Simulation summary

According to HSEsol, lanthanum metaborate (space group R3) has an E_f of -3.0 eV/atom.

At the DFT (r2SCAN) level, PtAu4 (space group R-3m) shows an E_f of 0.0 eV/atom.

According to r2SCAN+rVV10, CdHgAs₂P₂ (space group Pc) has an E_f of 0.0 eV/atom.

According to DFT-PBEsol, Tl₆HgCs₆Ge₆ (space group R-3) has an E_f of -0.1 eV/atom.

According to r2SCAN+U, Mn₆CaSr₂O₉ (space group Immm) has an E_f of -2.3 eV/atom.

According to r2SCAN+rVV10, Ga7Hf8N8S2Cl4 (space group P-3) has an E_f of -1.5 eV/atom.

At the DFT (r2SCAN) level, HgAgPd₂ (space group Pmmm) shows an E_f of -0.2 eV/atom.

According to DFT-PBEsol, La2IrB2 (space group Immm) has an E_f of -0.2 eV/atom.

At the rev-vdW-DF2 level, PoCO₃ (space group R3m) shows an E_f of -1.0 eV/atom.

At the r2SCAN+rVV10 level, Ga₂InSe₄ (space group Imm2) shows an E_f of -0.6 eV/atom.

According to DFT (r2SCAN), LaRhO3 (space group Pnma) has an E_f of -2.4 eV/atom.

At the HSEsol level, ZnSb₂Se (space group R3m) shows an E_f of -0.3 eV/atom.

According to DFT (r2SCAN), GaZnON (space group P3m1) has an E_f of -1.1 eV/atom.

According to r2SCAN+rVV10, Cu₇Bi₈AgO₈Se₂S₆ (space group C2) has an E_f of -0.8 eV/atom.

At the r2SCAN+rVV10 level, VAl₂S₄ (space group P-3m1) shows an E_f of -1.3 eV/atom.

At the r2SCANh level, CsHf₆C₂N₄F₂₁ (space group C2/m) shows an E_f of -3.3 eV/atom.

At the r2SCAN+rVV10 level, CdLiBSe₃ (space group Cc) shows an E_f of -0.6 eV/atom.

According to DFT (r2SCAN), Ti6Sn2C (space group P-3m1) has an E_f of -0.5 eV/atom.

At the DFT (r2SCAN) level, SbB₃O₆ (space group C2) shows an E_f of -2.3 eV/atom.

According to r2SCAN+rVV10, RuN3Cl2 (space group C2/m) has an E_f of -0.5 eV/atom.

At the hybrid DFT (HSE06) level, Sr₂Ba₃Ge₂N₆ (space group C2/m) shows an E_f of -0.5 eV/atom.

At the r2SCANh level, Li2ZnTiO4 (space group Pmn21) shows an E_f of -2.6 eV/atom.

At the r2SCAN+rVV10 level, SnY₂Te₄ (space group R-3m) shows an E_f of -1.2 eV/atom.

According to DFT (r2SCAN), lanthanum oxytelluride (space group I4/mmm) has an E_f of -3.3 eV/atom.